First-principles data

According to HSE06 hybrid DFT, orthorhombic Ba2Sr3Ca in #38 has a Voigt–Reuss–Hill shear modulus of 5.24 GPa, a Young's modulus (Voigt–Reuss–Hill average) of 13.42 GPa, a frequency of the highest optical mode at Γ in the computed cell of 98.66 1/cm, an E_mix (ref. Ba5Ca and Sr5Ca, both P-62m) of 8.913 meV/atom, a Poisson's ratio (Voigt–Reuss–Hill average) of 0.281 and a longitudinal acoustic velocity (polycrystalline average) of 2.511 km s⁻¹.

According to MACE-MPA-0 (machine-learned potential), trigonal Co2Ga3 in #164 has a Voigt–Reuss–Hill shear modulus of 60.54 GPa, a Young's modulus (Voigt–Reuss–Hill average) of 156.1 GPa, a C11 of 195.0 GPa, a C12 of 81.71 GPa, a C13 of 75.29 GPa and a C33 of 263.2 GPa.

At the Stillinger-Weber (force field) level, HgZn2Se2Te in P3m1 shows a Voigt–Reuss–Hill shear modulus of 23.31 GPa, a Young's modulus (Voigt–Reuss–Hill average) of 62.10 GPa, a C11 of 103.9 GPa, a C12 of 49.75 GPa, a C13 of 40.05 GPa and a C33 of 89.89 GPa.

At the PET-MAD-S 1.6 (machine-learned potential) level, trigonal HfNbCN in #156 shows a Voigt–Reuss–Hill shear modulus of 165.4 GPa, a Young's modulus (Voigt–Reuss–Hill average) of 406.0 GPa, a C11 of 469.7 GPa, a C12 of 128.1 GPa, a C13 of 122.0 GPa and a C33 of 556.0 GPa.

At the PET-OMat-S (machine-learned potential) level, tetragonal RuRhNiAl3 in #99 shows a Voigt–Reuss–Hill shear modulus of 101.8 GPa, a Young's modulus (Voigt–Reuss–Hill average) of 256.8 GPa, a C11 of 292.0 GPa, a C12 of 126.1 GPa, a C13 of 114.5 GPa and a C33 of 317.9 GPa.

At the HSE06 hybrid DFT level, hexagonal SrPt3Ga2 in #191 shows a Voigt–Reuss–Hill shear modulus of 69.64 GPa, a Young's modulus (Voigt–Reuss–Hill average) of 178.9 GPa, a C11 of 225.3 GPa, a C12 of 77.66 GPa, a C13 of 94.50 GPa and a C33 of 269.4 GPa.

At the r2SCAN meta-GGA level, tetragonal Ir4Rh4Zn4Al3In in #111 shows a Voigt–Reuss–Hill shear modulus of 107.7 GPa, a Young's modulus (Voigt–Reuss–Hill average) of 277.1 GPa, an E_mix (ref. IrRhZnAl and IrRhZnIn, both P-43m) of 17.98 meV/atom, a Poisson's ratio (Voigt–Reuss–Hill average) of 0.286, a longitudinal acoustic velocity (polycrystalline average) of 5.400 km s⁻¹ and a vt (polycrystal) of 2.954 km s⁻¹.

According to PET-MAD-S 1.6 (machine-learned potential), In3Al2PSb4 in R3m has a Voigt–Reuss–Hill shear modulus of 23.38 GPa, a Young's modulus (Voigt–Reuss–Hill average) of 60.45 GPa, a C11 of 83.60 GPa, a C12 of 31.93 GPa, a C13 of 27.99 GPa and a C33 of 95.06 GPa.

At the r2SCAN meta-GGA level, Ta3Pd in Pm-3n shows a Voigt–Reuss–Hill shear modulus of 94.65 GPa, a Young's modulus (Voigt–Reuss–Hill average) of 248.4 GPa, a C11 of 425.3 GPa, a C12 of 118.2 GPa, a C44 of 67.75 GPa and a Poisson's ratio (Voigt–Reuss–Hill average) of 0.312.

According to PET-MAD-S 1.6 (machine-learned potential), orthorhombic Cs2AsPS6 in #44 has a Voigt–Reuss–Hill shear modulus of 4.83 GPa, a Young's modulus (Voigt–Reuss–Hill average) of 12.40 GPa, a frequency of the highest optical mode at Γ in the computed cell of 644.3 1/cm, an E_mix (ref. CsPS3 and CsAsS3, both Immm) of -0.688 meV/atom, a Poisson's ratio (Voigt–Reuss–Hill average) of 0.285 and a longitudinal acoustic velocity (polycrystalline average) of 2.329 km s⁻¹.

According to PET-OMat-S (machine-learned potential), orthorhombic Y2CoIn in #63 has a Voigt–Reuss–Hill shear modulus of 22.16 GPa, a Young's modulus (Voigt–Reuss–Hill average) of 58.90 GPa, a frequency of the highest optical mode at Γ in the computed cell of 200.1 1/cm, a Poisson's ratio (Voigt–Reuss–Hill average) of 0.329, a longitudinal acoustic velocity (polycrystalline average) of 3.783 km s⁻¹ and a vt (polycrystal) of 1.909 km s⁻¹.

According to PET-OMAD-S (machine-learned potential), cubic CuInSn in #216 has a Voigt–Reuss–Hill shear modulus of 18.57 GPa, a Young's modulus (Voigt–Reuss–Hill average) of 50.86 GPa, a C11 of 98.50 GPa, a C12 of 48.37 GPa, a C44 of 15.16 GPa and a Poisson's ratio (Voigt–Reuss–Hill average) of 0.370.

According to EAM (force field), hexagonal FeCo4 in #187 has a Voigt–Reuss–Hill shear modulus of 56.59 GPa, a Young's modulus (Voigt–Reuss–Hill average) of 153.2 GPa, a C11 of 241.1 GPa, a C12 of 160.1 GPa, a C13 of 108.7 GPa and a C33 of 340.1 GPa.

According to SevenNet-0+D3(BJ) (machine-learned potential), orthorhombic NaCuF3 in #62 (remark: doubtful: it relaxed to a cell whose proportions differ from the given one's by over 8%) has a Voigt–Reuss–Hill shear modulus of 18.59 GPa, a Young's modulus (Voigt–Reuss–Hill average) of 51.06 GPa, a Poisson's ratio (Voigt–Reuss–Hill average) of 0.373, a longitudinal acoustic velocity (polycrystalline average) of 4.734 km s⁻¹, a vt (polycrystal) of 2.128 km s⁻¹ and a Debye temperature ΘD from the average sound velocity of 315.6 K.

At the PET-MAD-S 1.6 (machine-learned potential) level, Ba8Sn3GeP8 in P1 shows a Voigt–Reuss–Hill shear modulus of 20.12 GPa, a Young's modulus (Voigt–Reuss–Hill average) of 51.04 GPa, a frequency of the highest optical mode at Γ in the computed cell of 344.1 1/cm, an E_mix (ref. Ba2GeP2 and Ba2SnP2, both P21/c) of 5.008 meV/atom, a Poisson's ratio (Voigt–Reuss–Hill average) of 0.268 and a longitudinal acoustic velocity (polycrystalline average) of 3.683 km s⁻¹.

At the DFT (PBEsol) level, monoclinic AuCuF6 in #14 shows a Voigt–Reuss–Hill shear modulus of 18.93 GPa, a Young's modulus (Voigt–Reuss–Hill average) of 46.27 GPa, a Poisson's ratio (Voigt–Reuss–Hill average) of 0.222, a longitudinal acoustic velocity (polycrystalline average) of 3.113 km s⁻¹, a vt (polycrystal) of 1.861 km s⁻¹ and a Debye temperature ΘD from the average sound velocity of 253.1 K.

At the MACE-MPA-0 (machine-learned potential) level, monoclinic Ta3MoN4 in #10 shows a Voigt–Reuss–Hill shear modulus of 162.1 GPa, a Young's modulus (Voigt–Reuss–Hill average) of 428.2 GPa, a Poisson's ratio (Voigt–Reuss–Hill average) of 0.321, a longitudinal acoustic velocity (polycrystalline average) of 6.760 km s⁻¹, a vt (polycrystal) of 3.473 km s⁻¹ and a Debye temperature ΘD from the average sound velocity of 525.0 K.

According to MEAM (force field), orthorhombic V11Pt in #71 has a Voigt–Reuss–Hill shear modulus of 57.85 GPa, a Young's modulus (Voigt–Reuss–Hill average) of 155.3 GPa, a Poisson's ratio (Voigt–Reuss–Hill average) of 0.342, a longitudinal acoustic velocity (polycrystalline average) of 5.684 km s⁻¹, a vt (polycrystal) of 2.785 km s⁻¹ and a Debye temperature ΘD from the average sound velocity of 386.2 K.

According to r2SCAN meta-GGA, orthorhombic Zn6S5Se in #21 has a Voigt–Reuss–Hill shear modulus of 34.70 GPa, a Young's modulus (Voigt–Reuss–Hill average) of 90.38 GPa, a Poisson's ratio (Voigt–Reuss–Hill average) of 0.302, a longitudinal acoustic velocity (polycrystalline average) of 5.302 km s⁻¹, a vt (polycrystal) of 2.823 km s⁻¹ and a Debye temperature ΘD from the average sound velocity of 345.5 K.

According to MACE-MPA-0 (machine-learned potential), tetragonal Ir2PtNiAl4 in #99 has a Voigt–Reuss–Hill shear modulus of 70.32 GPa, a Young's modulus (Voigt–Reuss–Hill average) of 190.6 GPa, a C11 of 301.1 GPa, a C12 of 168.2 GPa, a C13 of 199.7 GPa and a C33 of 238.2 GPa.

At the DFT (PBEsol) level, trigonal BeZn2Te3 in #156 shows a Voigt–Reuss–Hill shear modulus of 27.74 GPa, a Young's modulus (Voigt–Reuss–Hill average) of 70.90 GPa, a Poisson's ratio (Voigt–Reuss–Hill average) of 0.278, a longitudinal acoustic velocity (polycrystalline average) of 4.023 km s⁻¹, a vt (polycrystal) of 2.231 km s⁻¹ and a Debye temperature ΘD from the average sound velocity of 249.9 K.

At the HSE06 hybrid DFT level, rhombohedral Cs4BeP2 in #166 shows a Voigt–Reuss–Hill shear modulus of 6.68 GPa, a Young's modulus (Voigt–Reuss–Hill average) of 17.40 GPa, a C11 of 24.60 GPa, a C12 of 11.97 GPa, a C13 of 6.06 GPa and a C33 of 34.27 GPa.

At the SevenNet-l3i5 (machine-learned potential) level, La2PdN2 in I4/mmm shows a Voigt–Reuss–Hill shear modulus of 45.52 GPa, a Young's modulus (Voigt–Reuss–Hill average) of 120.7 GPa, a C11 of 178.7 GPa, a C12 of 91.89 GPa, a C13 of 57.58 GPa and a C33 of 274.8 GPa.

At the SevenNet-l3i5 (machine-learned potential) level, monoclinic V4Cr3 in #8 shows a Voigt–Reuss–Hill shear modulus of 49.93 GPa, a Young's modulus (Voigt–Reuss–Hill average) of 139.2 GPa, a Poisson's ratio (Voigt–Reuss–Hill average) of 0.394, a longitudinal acoustic velocity (polycrystalline average) of 6.459 km s⁻¹, a vt (polycrystal) of 2.703 km s⁻¹ and a Debye temperature ΘD from the average sound velocity of 392.3 K.

At the PET-OMAD-S (machine-learned potential) level, monoclinic La5YBi2Te4 in #5 shows a Voigt–Reuss–Hill shear modulus of 13.95 GPa, a Young's modulus (Voigt–Reuss–Hill average) of 38.85 GPa, a frequency of the highest optical mode at Γ in the computed cell of 145.3 1/cm, an E_mix (ref. Y3BiTe2 and La3BiTe2, both Immm) of 2.561 meV/atom, a Poisson's ratio (Voigt–Reuss–Hill average) of 0.393 and a longitudinal acoustic velocity (polycrystalline average) of 3.299 km s⁻¹.

According to MACE-MPA-0+D3(BJ) (machine-learned potential), orthorhombic Cs2Na4CuAgO4 in #65 has a Voigt–Reuss–Hill shear modulus of 6.93 GPa, a Young's modulus (Voigt–Reuss–Hill average) of 19.56 GPa, a frequency of the highest optical mode at Γ in the computed cell of 604.3 1/cm, an E_mix (ref. CsNa2CuO2 and CsNa2AgO2, both I4/mmm) of 2.909 meV/atom, a Poisson's ratio (Voigt–Reuss–Hill average) of 0.412 and a longitudinal acoustic velocity (polycrystalline average) of 3.205 km s⁻¹.

According to SevenNet-0 (machine-learned potential), AgCo2NiF8 in Cmmm (remark: not the ground state) has a Voigt–Reuss–Hill shear modulus of 19.15 GPa, a Young's modulus (Voigt–Reuss–Hill average) of 53.48 GPa, a Poisson's ratio (Voigt–Reuss–Hill average) of 0.396, a longitudinal acoustic velocity (polycrystalline average) of 4.858 km s⁻¹, a vt (polycrystal) of 2.013 km s⁻¹ and a Debye temperature ΘD from the average sound velocity of 290.0 K.

At the PET-OMat-S (machine-learned potential) level, orthorhombic HfV3Bi2 in #63 shows a Voigt–Reuss–Hill shear modulus of 37.45 GPa, a Young's modulus (Voigt–Reuss–Hill average) of 96.26 GPa, a frequency of the highest optical mode at Γ in the computed cell of 282.4 1/cm, a Poisson's ratio (Voigt–Reuss–Hill average) of 0.285, a longitudinal acoustic velocity (polycrystalline average) of 3.524 km s⁻¹ and a vt (polycrystal) of 1.933 km s⁻¹.

At the PET-OMat-S (machine-learned potential) level, triclinic Pd8CdGa3 in #1 shows a Voigt–Reuss–Hill shear modulus of 31.31 GPa, a Young's modulus (Voigt–Reuss–Hill average) of 86.84 GPa, a frequency of the highest optical mode at Γ in the computed cell of 210.3 1/cm, an E_mix (ref. Pd2Cd and Pd2Ga, both C2/m) of -0.865 meV/atom, a Poisson's ratio (Voigt–Reuss–Hill average) of 0.387 and a longitudinal acoustic velocity (polycrystalline average) of 4.040 km s⁻¹.

At the PET-OMAD-S (machine-learned potential) level, Nb3W2Mo3 in P-1 shows a Voigt–Reuss–Hill shear modulus of 81.22 GPa, a Young's modulus (Voigt–Reuss–Hill average) of 217.4 GPa, a Poisson's ratio (Voigt–Reuss–Hill average) of 0.339, a longitudinal acoustic velocity (polycrystalline average) of 5.268 km s⁻¹, a vt (polycrystal) of 2.602 km s⁻¹ and a Debye temperature ΘD from the average sound velocity of 343.9 K.

According to MACE-MPA-0 (machine-learned potential), orthorhombic Y2LuNi3In3 in #38 has a Voigt–Reuss–Hill shear modulus of 37.69 GPa, a Young's modulus (Voigt–Reuss–Hill average) of 98.10 GPa, a frequency of the highest optical mode at Γ in the computed cell of 176.8 1/cm, an E_mix (ref. YNiIn and LuNiIn, both P-62m) of 0.378 meV/atom, a Poisson's ratio (Voigt–Reuss–Hill average) of 0.301 and a longitudinal acoustic velocity (polycrystalline average) of 4.074 km s⁻¹.

According to SevenNet-0+D3(BJ) (machine-learned potential), monoclinic Zn3Sb2O6 in #14 has a Voigt–Reuss–Hill shear modulus of 16.85 GPa, a Young's modulus (Voigt–Reuss–Hill average) of 41.47 GPa, a frequency of the highest optical mode at Γ in the computed cell of 673.5 1/cm, a Poisson's ratio (Voigt–Reuss–Hill average) of 0.230, a longitudinal acoustic velocity (polycrystalline average) of 3.043 km s⁻¹ and a vt (polycrystal) of 1.801 km s⁻¹.